Simulation summary

Ba3IrO6 (C2/m), (010) surface, 6.0 Å film / PBEsol (remark: not the ground state) / ionisation energy: 3.27 eV
YFBr2, neutral Br vacancy in a sheet, 36-atom cell / BEEF-vdW / ionisation energy: 4.07 eV
LiCNS (Pnma, #62), (010) facet, 5.4 Å thick film / HSE06 (remark: doubtful: the cells may differ in a second way, such as a distortion that only some of them made, so their differences needn't come from the stated change) / ionisation energy: 7.26 eV
CdClI (P21/m), sheet, 3 layers / r2SCAN+D3(BJ) / ionisation energy: 6.65 eV
ThRhSb (F-43m, #216), (110) facet, 9.4 Å thick film / TASK / ionisation energy: 3.13 eV
MgHg$_{2}$Zn$_{2}$Te$_{5}$ (Imm2, #44), (100) facet, 6.7 Å thick film / PBEsol / ionisation energy: 4.85 eV
Ta2RuNiSi2 (R3m), (11-20) surface, 8.1 Å film / SCAN+rVV10 / ionisation energy: 4.48 eV
Al$_{4}$PAsSb$_{2}$ (P3m1, #156), (11-20) facet, 6.2 Å thick film / r2SCAN / ionisation energy: 5.37 eV
CaZnSbH (R3m), (11-20) surface, 4.3 Å film / BLYP+D3(BJ) / ionisation energy: 4.02 eV
aluminum monoxycarbide (I-42d, #122), (110) facet, 6.2 Å thick film / GAM / ionisation energy: 5.15 eV
Y$_{2}$PtAs$_{2}$, (11-20) surface slab, ~8 Å thick, indexed on the ordered crystal's axes / HSE06 (remark: doubtful: this k-mesh is coarse for a metal) / ionisation energy: 4.00 eV
Hg$_{2}$Zn$_{3}$Se$_{4}$Te (Imm2, #44), (010) facet, 8.4 Å thick film / GAM / ionisation energy: 4.75 eV
Fr$_{4}$HfTe$_{4}$ (I-42m, #121), (110) facet, 5.5 Å thick film / r2SCAN / ionisation energy: 3.79 eV
Cd$_{3}$Zn$_{2}$Se$_{2}$Te$_{3}$ (Imm2, #44), (100) facet, 6.5 Å thick film / r2SCAN+rVV10 / ionisation energy: 5.41 eV
Rb$_{2}$NiSb$_{2}$, (100) surface slab, thickness ≈ 7 Å, indices referred to the ordered cell, P substituted for the outermost Sb / PBEsol / ionisation energy: 1.90 eV
BeZnSe$_{2}$ (Pmn2$_{1}$, #31), (100) facet, 9.5 Å thick film / HLE17 / ionisation energy: 7.40 eV
Sr2InReO6 (P21/c), (010) surface, 11.5 Å film / r2SCAN / ionisation energy: 4.22 eV
Ag$_{3}$PTe$_{4}$ (Pmn2$_{1}$, #31), (100) facet, 8.6 Å thick film / HSE06 / ionisation energy: 4.86 eV
SrAuP (Immm, #71), (100) facet, 4.3 Å thick film / PBEsol / ionisation energy: 3.76 eV
AuAg$_{2}$SiSe$_{4}$ (I-42m, #121), (100) facet, 11.5 Å thick film / PBEsol / ionisation energy: 5.70 eV
Na2AgAsS4 (I-4), (100) surface, 3.5 Å film / TASK / ionisation energy: 6.26 eV
barium triselenide (Cmcm, #63), (001) facet, 8.8 Å thick film / vdW-DF3-opt1 / ionisation energy: 4.51 eV
InAl2P2Sb (Imm2), (010) surface, 12.4 Å film / PBEsol+D3(BJ) / ionisation energy: 4.39 eV
hafnium germanate (P4/nbm, #125), (100) facet, 12.7 Å thick film / LDA / ionisation energy: 7.81 eV
Sr$_{2}$MgS$_{3}$ (P-3m1, #164), (10-10) facet, 3.5 Å thick film / HISS / ionisation energy: 4.39 eV
AgCd2AlO4 (I-42m), (100) surface, 12.6 Å film / HSE12s (remark: doubtful: this k-mesh is coarse for a metal) / ionisation energy: 7.69 eV
Al$_{2}$SiS (I-42d, #122), (110) facet, 15.7 Å thick film / WC / ionisation energy: 5.04 eV
Ba$_{2}$CrO$_{3}$F (P4/nmm, #129), (100) facet, 7.9 Å thick film / HSE06 / ionisation energy: 3.49 eV
Bi$_{2}$Te$_{2}$Se (P2$_{1}$/m, #11), (010) facet, 8.7 Å thick film / LDA / ionisation energy: 5.43 eV
GaAl$_{3}$N$_{2}$P$_{2}$ (P3m1, #156), (11-20) facet, 8.7 Å thick film / LDA / ionisation energy: 5.28 eV
Ga$_{2}$Al$_{3}$As$_{5}$ (Cm, #8), (010) facet, 4.0 Å thick film / vdW-DF3-opt2 / ionisation energy: 5.63 eV
RbNiInCl6 (11-20) surface (P312), 6.3 Å thick film / r2SCAN / ionisation energy: 7.12 eV